First-principles data

Q: What does LAK with a full core hole on r2SCAN geometries give for an O atom (of a hydroxyl; neighbours In at 2.13 Å (which has 5 O), In at 2.19 Å (6 O); H at 0.979 Å; 0.98 Å from the defect) at interstitial H (charge +1; as a hydroxyl; nearest metals Zn at 2.3 Å, In at 2.5 Å, In at 2.6 Å, Ga at 2.8 Å and Zn at 3.0 Å) in InGaZnO4 in the amorphous state (broadened by 1 eV, energy scale aligned to the experimental peak of ZnO) (remark: such values missed their lab check; a learned potential made the glass)?
A: The onset of the O K-edge absorption (where the cross-section reaches 0.25 Mb) is 533.32 eV, the centroid of the O K-edge absorption (over 528 to 548 eV) is 539.02 eV, the peak energy of the O K-edge absorption (1st of 2 peaks) is 535.6 eV and the peak energy of the O K-edge absorption (2nd of 2 peaks) is 540.0 eV.

Task: estimate the r2SCAN with a full core hole result for an O atom (neighbours Zn at 2.02 Å (which has 5 O), Zn at 2.04 Å (4 O), In at 2.17 Å (6 O), In at 2.21 Å (5 O)) in a-In–Ga–Zn–O with cation ratio In:Ga:Zn = 4:2:3 (non-defective cell, melt-quench realization 3, spectrum broadened by 1 eV, photon energies calibrated using the experimental ZnO peak) (remark: such values missed their lab check; a learned potential made the glass).
Answer: onset of the O K-edge absorption (where the cross-section reaches 0.25 Mb) 531.73 eV, centroid of the O K-edge absorption (over 528 to 548 eV) 538.43 eV, peak energy of the O K-edge absorption (1st of 4 peaks) 533.5 eV, peak energy of the O K-edge absorption (2nd of 4 peaks) 537.0 eV, peak energy of the O K-edge absorption (3rd of 4 peaks) 539.0 eV and peak energy of the O K-edge absorption (4th of 4 peaks) 542.0 eV

Task: estimate the r2SCAN with half a core hole result for the mean spectrum of 32 random O atoms in amorphous In2O3 (defect-free, 1 eV broadening, energy scale calibrated to ZnO's measured peak) (remark: such values missed their lab check; a learned potential made the glass).
Answer: onset of the O K-edge absorption (where the cross-section reaches 0.25 Mb) 531.33 eV, centroid of the O K-edge absorption (over 528 to 548 eV) 538.35 eV, peak energy of the O K-edge absorption (1st of 2 peaks) 533.6 eV and peak energy of the O K-edge absorption (2nd of 2 peaks) 538.0 eV

Task: estimate the r2SCAN with half a core hole result for an O atom (neighbours Ga at 1.90 Å (which has 5 O), In at 2.10 Å (5 O), In at 2.20 Å (6 O), In at 2.32 Å (6 O)) in amorphous oxide of In and Ga in the atomic ratio 3:1 (non-defective cell, melt-quench realization 3, spectrum broadened by 1 eV, photon energies calibrated using the experimental ZnO peak) (remark: such values missed their lab check; a learned potential made the glass).
Answer: onset of the O K-edge absorption (where the cross-section reaches 0.25 Mb) 532.09 eV, centroid of the O K-edge absorption (over 528 to 548 eV) 538.84 eV, peak energy of the O K-edge absorption (1st of 2 peaks) 534.3 eV and peak energy of the O K-edge absorption (2nd of 2 peaks) 537.6 eV

Task: estimate the r2SCAN with half a core hole result for an O atom (neighbours Zn at 1.91 Å (which has 4 O), Zn at 1.93 Å (4 O), In at 2.09 Å (6 O)) in a-In–Ga–Zn–O with cation ratio In:Ga:Zn = 1:1:2 (non-defective cell, melt-quench realization 3, spectrum broadened by 1 eV, photon energies calibrated using the experimental ZnO peak) (remark: such values missed their lab check; a learned potential made the glass).
Answer: onset of the O K-edge absorption (where the cross-section reaches 0.25 Mb) 531.66 eV, centroid of the O K-edge absorption (over 528 to 548 eV) 538.30 eV, peak energy of the O K-edge absorption (1st of 3 peaks) 534.9 eV, peak energy of the O K-edge absorption (2nd of 3 peaks) 537.0 eV and peak energy of the O K-edge absorption (3rd of 3 peaks) 539.8 eV

Q: What does LAK with a full core hole on r2SCAN geometries give for an O atom (neighbours Zn at 1.97 Å (which has 4 O), Zn at 1.99 Å (4 O), Zn at 1.99 Å (4 O), In at 2.16 Å (5 O)) in amorphous oxide of In and Zn in the atomic ratio 1:3 (non-defective cell, melt-quench realization 1, spectrum broadened by 1 eV, photon energies calibrated using the experimental ZnO peak) (remark: such values missed their lab check; a learned potential made the glass)?
A: The onset of the O K-edge absorption (where the cross-section reaches 0.25 Mb) is 532.03 eV, the centroid of the O K-edge absorption (over 528 to 548 eV) is 538.52 eV, the peak energy of the O K-edge absorption (1st of 5 peaks) is 533.5 eV, the peak energy of the O K-edge absorption (2nd of 5 peaks) is 535.4 eV, the peak energy of the O K-edge absorption (3rd of 5 peaks) is 538.0 eV and the peak energy of the O K-edge absorption (4th of 5 peaks) is 542.8 eV.

Task: estimate the r2SCAN with a full core hole result for an O atom (of a hydroxyl; neighbours Zn at 2.03 Å (which has 4 O), Zn at 2.11 Å (5 O), In at 2.28 Å (5 O); H at 1.002 Å; 1.0 Å from the defect) at interstitial H (charge +1; as a hydroxyl; nearest metals Zn at 2.4 Å, Zn at 2.5 Å, Zn at 2.7 Å, Ga at 2.9 Å and In at 2.9 Å) in a-In–Ga–Zn–O with cation ratio In:Ga:Zn = 1:3:6 (broadened by 1 eV, energy scale aligned to the experimental peak of ZnO) (remark: such values missed their lab check; a learned potential made the glass).
Answer: onset of the O K-edge absorption (where the cross-section reaches 0.25 Mb) 533.60 eV, centroid of the O K-edge absorption (over 528 to 548 eV) 539.15 eV, peak energy of the O K-edge absorption (1st of 3 peaks) 536.6 eV, peak energy of the O K-edge absorption (2nd of 3 peaks) 538.7 eV and peak energy of the O K-edge absorption (3rd of 3 peaks) 543.2 eV

Q: What does LAK with a full core hole on r2SCAN geometries give for the mean spectrum of 8 random O atoms in a-In–Ga–Zn–O with cation ratio In:Ga:Zn = 5:1:6 (non-defective cell, melt-quench realization 1, spectrum broadened by 1 eV, photon energies calibrated using the experimental ZnO peak) (remark: such values missed their lab check; a learned potential made the glass)?
A: The onset of the O K-edge absorption (where the cross-section reaches 0.25 Mb) is 531.81 eV, the centroid of the O K-edge absorption (over 528 to 548 eV) is 538.39 eV, the peak energy of the O K-edge absorption (1st of 2 peaks) is 534.3 eV and the peak energy of the O K-edge absorption (2nd of 2 peaks) is 538.1 eV.

Q: What does LAK with a full core hole on r2SCAN geometries give for an O atom (of a hydroxyl; neighbours In at 2.22 Å (which has 6 O), In at 2.28 Å (5 O), In at 2.30 Å (5 O); H at 1.007 Å; 1.01 Å from the defect) at interstitial H (charge +1; as a hydroxyl; nearest metals In at 2.7 Å, Ga at 2.7 Å, In at 2.7 Å, In at 2.8 Å and In at 2.9 Å) in amorphous In-Ga-Zn oxide (In:Ga:Zn = 4:1:1) (1 eV broadening, energy scale calibrated to ZnO's measured peak) (remark: such values missed their lab check; a learned potential made the glass)?
A: The onset of the O K-edge absorption (where the cross-section reaches 0.25 Mb) is 533.29 eV, the centroid of the O K-edge absorption (over 528 to 548 eV) is 539.40 eV, the peak energy of the O K-edge absorption (1st of 2 peaks) is 534.6 eV and the peak energy of the O K-edge absorption (2nd of 2 peaks) is 539.0 eV.

Task: estimate the r2SCAN with half a core hole result for an O atom (neighbours Ga at 1.89 Å (which has 4 O), Zn at 1.91 Å (4 O), In at 2.13 Å (5 O); 2.3 Å from the defect) at an O vacancy (charge +2; the missing O was bonded to 1 In, 1 Ga and 1 Zn; nearest metals In at 2.3 Å, Zn at 2.5 Å, Ga at 2.7 Å, In at 3.4 Å and In at 3.5 Å) in amorphous In-Ga-Zn oxide (In:Ga:Zn = 1:1:4) (1 eV broadening, energy scale calibrated to ZnO's measured peak) (remark: such values missed their lab check; a learned potential made the glass).
Answer: onset of the O K-edge absorption (where the cross-section reaches 0.25 Mb) 531.37 eV, centroid of the O K-edge absorption (over 528 to 548 eV) 538.87 eV, peak energy of the O K-edge absorption (1st of 5 peaks) 534.6 eV, peak energy of the O K-edge absorption (2nd of 5 peaks) 536.6 eV, peak energy of the O K-edge absorption (3rd of 5 peaks) 538.8 eV and peak energy of the O K-edge absorption (4th of 5 peaks) 544.2 eV

Q: What does r2SCAN with half a core hole give for an O atom (neighbours Ga at 1.92 Å (which has 4 O), Zn at 1.99 Å (4 O), In at 2.15 Å (5 O), In at 2.48 Å (6 O); 2.55 Å from the defect) at an O vacancy (charge 0; the missing O was bonded to 2 In, 1 Ga and 1 Zn; nearest metals In at 1.4 Å, Ga at 1.7 Å, Zn at 2.5 Å, In at 2.5 Å and In at 3.7 Å) in a-In–Ga–Zn–O with cation ratio In:Ga:Zn = 3:1:1 (broadened by 1 eV, energy scale aligned to the experimental peak of ZnO) (remark: such values missed their lab check; a learned potential made the glass)?
A: The onset of the O K-edge absorption (where the cross-section reaches 0.25 Mb) is 531.85 eV, the centroid of the O K-edge absorption (over 528 to 548 eV) is 538.59 eV, the peak energy of the O K-edge absorption (1st of 2 peaks) is 533.8 eV and the peak energy of the O K-edge absorption (2nd of 2 peaks) is 537.4 eV.

Q: What does r2SCAN with half a core hole give for an O atom (neighbours Ga at 1.96 Å (which has 5 O), In at 2.04 Å (5 O), In at 2.20 Å (5 O), In at 2.24 Å (6 O)) in a-In–Ga–Zn–O with cation ratio In:Ga:Zn = 3:1:2 (quenched sample #4, defects: none, rearranged to lower energy, broadening: 1 eV, energy calibration: measured ZnO peak) (remark: such values missed their lab check; a learned potential made the glass)?
A: The onset of the O K-edge absorption (where the cross-section reaches 0.25 Mb) is 531.86 eV, the centroid of the O K-edge absorption (over 528 to 548 eV) is 538.72 eV, the peak energy of the O K-edge absorption (1st of 4 peaks) is 533.5 eV, the peak energy of the O K-edge absorption (2nd of 4 peaks) is 535.5 eV, the peak energy of the O K-edge absorption (3rd of 4 peaks) is 538.1 eV and the peak energy of the O K-edge absorption (4th of 4 peaks) is 540.0 eV.

Task: estimate the LAK with a full core hole on r2SCAN geometries result for an O atom (neighbours Ga at 1.89 Å (which has 5 O), Ga at 1.92 Å (4 O), In at 2.26 Å (6 O), In at 2.26 Å (5 O)) in amorphous oxide of In and Ga in the atomic ratio 1:1 (non-defective cell, melt-quench realization 4, spectrum broadened by 1 eV, photon energies calibrated using the experimental ZnO peak) (remark: such values missed their lab check; a learned potential made the glass).
Answer: onset of the O K-edge absorption (where the cross-section reaches 0.25 Mb) 532.45 eV, centroid of the O K-edge absorption (over 528 to 548 eV) 538.56 eV, peak energy of the O K-edge absorption (1st of 3 peaks) 533.5 eV, peak energy of the O K-edge absorption (2nd of 3 peaks) 535.1 eV and peak energy of the O K-edge absorption (3rd of 3 peaks) 537.1 eV

Q: What does r2SCAN with a full core hole give for a hydroxyl's O at interstitial H (charge +1) in amorphous In-Ga-Zn oxide (In:Ga:Zn = 2:1:1) (remark: such values missed their lab check; a learned potential made the glass; some sites aren't minima in HSE06; some sites include a lasting rearrangement of the glass)?
A: The onset of the O K-edge absorption (where the cross-section reaches 0.25 Mb, with 1 eV broadening, calibrated to ZnO's measured peak, mean over 16 sites) is 533.46 eV, the onset of the O K-edge absorption (where the cross-section reaches 0.25 Mb, with 1 eV broadening, calibrated to ZnO's measured peak, lowest of 16 sites) is 532.90 eV, the onset of the O K-edge absorption (where the cross-section reaches 0.25 Mb, with 1 eV broadening, calibrated to ZnO's measured peak, highest of 16 sites) is 534.26 eV, the scatter (1σ) of the onset of the O K-edge absorption (over 16 sites) is 0.39 eV, the centroid of the O K-edge absorption (over 528 to 548 eV, with 1 eV broadening, calibrated to ZnO's measured peak, mean over 16 sites) is 539.37 eV and the centroid of the O K-edge absorption (over 528 to 548 eV, with 1 eV broadening, calibrated to ZnO's measured peak, lowest of 16 sites) is 538.92 eV.

Task: estimate the r2SCAN with half a core hole result for an O atom (neighbours Ga at 1.83 Å (which has 4 O), Ga at 1.89 Å (4 O), Zn at 2.01 Å (4 O)) in a-In–Ga–Zn–O with cation ratio In:Ga:Zn = 1:3:2 (non-defective cell, melt-quench realization 4, spectrum broadened by 1 eV, photon energies calibrated using the experimental ZnO peak) (remark: such values missed their lab check; a learned potential made the glass).
Answer: onset of the O K-edge absorption (where the cross-section reaches 0.25 Mb) 532.72 eV, centroid of the O K-edge absorption (over 528 to 548 eV) 539.09 eV, peak energy of the O K-edge absorption (1st of 2 peaks) 538.6 eV and peak energy of the O K-edge absorption (2nd of 2 peaks) 547.1 eV

Task: estimate the r2SCAN with a full core hole result for an O atom (neighbours Ga at 1.86 Å (which has 5 O), Ga at 1.91 Å (5 O), In at 2.15 Å (5 O)) in a-In–Ga–Zn–O with cation ratio In:Ga:Zn = 2:1:2 (non-defective cell, melt-quench realization 1, spectrum broadened by 1 eV, photon energies calibrated using the experimental ZnO peak) (remark: such values missed their lab check; a learned potential made the glass).
Answer: onset of the O K-edge absorption (where the cross-section reaches 0.25 Mb) 532.21 eV, centroid of the O K-edge absorption (over 528 to 548 eV) 538.93 eV, peak energy of the O K-edge absorption (1st of 3 peaks) 534.6 eV, peak energy of the O K-edge absorption (2nd of 3 peaks) 538.2 eV and peak energy of the O K-edge absorption (3rd of 3 peaks) 541.7 eV

Task: estimate the LAK with a full core hole on r2SCAN geometries result for an O atom (neighbours Ga at 1.84 Å (which has 4 O), Ga at 1.85 Å (4 O), Zn at 1.99 Å (4 O)) in a-In–Ga–Zn–O with cation ratio In:Ga:Zn = 1:2:1 (non-defective cell, melt-quench realization 1, spectrum broadened by 1 eV, photon energies calibrated using the experimental ZnO peak) (remark: such values missed their lab check; a learned potential made the glass).
Answer: onset of the O K-edge absorption (where the cross-section reaches 0.25 Mb) 532.97 eV, centroid of the O K-edge absorption (over 528 to 548 eV) 538.61 eV, peak energy of the O K-edge absorption (1st of 4 peaks) 534.7 eV, peak energy of the O K-edge absorption (2nd of 4 peaks) 536.8 eV, peak energy of the O K-edge absorption (3rd of 4 peaks) 542.2 eV and peak energy of the O K-edge absorption (4th of 4 peaks) 544.6 eV

Task: estimate the r2SCAN with a full core hole result for an O atom (neighbours In at 2.07 Å (which has 5 O), In at 2.10 Å (6 O), In at 2.10 Å (6 O)) in a-In–Ga–Zn–O with cation ratio In:Ga:Zn = 10:1:1 (non-defective cell, melt-quench realization 2, spectrum broadened by 1 eV, photon energies calibrated using the experimental ZnO peak) (remark: such values missed their lab check; a learned potential made the glass).
Answer: onset of the O K-edge absorption (where the cross-section reaches 0.25 Mb) 531.40 eV, centroid of the O K-edge absorption (over 528 to 548 eV) 537.96 eV, peak energy of the O K-edge absorption (1st of 2 peaks) 533.4 eV and peak energy of the O K-edge absorption (2nd of 2 peaks) 539.0 eV

Task: estimate the LAK with a full core hole on r2SCAN geometries result for an O atom (neighbours Ga at 1.84 Å (which has 4 O), Zn at 2.00 Å (4 O), In at 2.20 Å (6 O), In at 2.44 Å (6 O)) in a-In–Ga–Zn–O with cation ratio In:Ga:Zn = 5:1:3 (non-defective cell, melt-quench realization 2, spectrum broadened by 1 eV, photon energies calibrated using the experimental ZnO peak) (remark: such values missed their lab check; a learned potential made the glass).
Answer: onset of the O K-edge absorption (where the cross-section reaches 0.25 Mb) 532.05 eV, centroid of the O K-edge absorption (over 528 to 548 eV) 538.32 eV, peak energy of the O K-edge absorption (1st of 3 peaks) 533.6 eV, peak energy of the O K-edge absorption (2nd of 3 peaks) 537.3 eV and peak energy of the O K-edge absorption (3rd of 3 peaks) 547.1 eV

Task: estimate the LAK with a full core hole on r2SCAN geometries result for an O atom (of a hydroxyl; neighbours Ga at 1.96 Å (which has 5 O), In at 2.37 Å (5 O), In at 2.40 Å (6 O); H at 0.976 Å; 0.98 Å from the defect) at interstitial H (charge +1; as a hydroxyl; nearest metals Ga at 2.4 Å, In at 2.6 Å, In at 2.7 Å, In at 3.0 Å and Ga at 3.3 Å) in a-In–Ga–Zn–O with cation ratio In:Ga:Zn = 2:2:1 (broadened by 1 eV, energy scale aligned to the experimental peak of ZnO) (remark: such values missed their lab check; a learned potential made the glass; includes a lasting rearrangement of the glass).
Answer: onset of the O K-edge absorption (where the cross-section reaches 0.25 Mb) 533.61 eV, centroid of the O K-edge absorption (over 528 to 548 eV) 539.31 eV, peak energy of the O K-edge absorption (1st of 3 peaks) 536.4 eV, peak energy of the O K-edge absorption (2nd of 3 peaks) 540.4 eV and peak energy of the O K-edge absorption (3rd of 3 peaks) 546.2 eV